Computed values

According to r2SCAN+U with HSE06's shift, amorphous Si₀.₈₁La₀.₁₉O₁.₄₈₂N₀.₂₈₂ (remark: a learned potential made the glass) has a calculated optical band gap Eg from the Tauc plot of 5.077 eV and a real part of the refractive index at 633 nm of 1.688.